First-principles data

HSEsol gives HfV2N3 in P21/m a density of states N(E) averaged over approximately E_F ± 0.4 eV of 0.124 states/eV per atom. LDA predicts that NiVSi in Pnma, no. 62 has a density of states N(E) averaged over approximately E_F ± 0.4 eV of 0.798 states/eV per atom. LDA gives Pt5Se9Te in Cm a density of states N(E) averaged over approximately E_F ± 0.4 eV of 0.302 states/eV per atom. optPBE-vdW predicts that Pt2SnVS8 in P3m1, no. 156 has a density of states N(E) averaged over approximately E_F ± 0.4 eV of 0.307 states/eV per atom, a spin polarisation in the vicinity of the Fermi level of 63.08 % and a maximum atom-resolved spin moment of 1.208 μ_B. PBEsol predicts that PtPd2Cu9 in P4/mmm has a density of states N(E) averaged over approximately E_F ± 0.4 eV of 0.406 states/eV per atom. HSE06 gives Ni4Fe5Si3 in Imm2, no. 44 (Imm2 order with 83% unlike pairs) a density of states N(E) averaged over approximately E_F ± 0.4 eV of 0.284 states/eV per atom, a spin polarisation in the vicinity of the Fermi level of -9.66 % and a maximum atom-resolved spin moment of 2.726 μ_B. r2SCAN-L predicts that Sn3ZrS6Te2 in P3m1, no. 156 has a density of states N(E) averaged over approximately E_F ± 0.4 eV of 0.202 states/eV per atom. rev-vdW-DF2 gives MnTi4Se8 in R-3m, no. 166 a density of states N(E) averaged over approximately E_F ± 0.4 eV of 0.552 states/eV per atom, a spin polarisation in the vicinity of the Fermi level of 2.75 % and a maximum atom-resolved spin moment of 3.944 μ_B.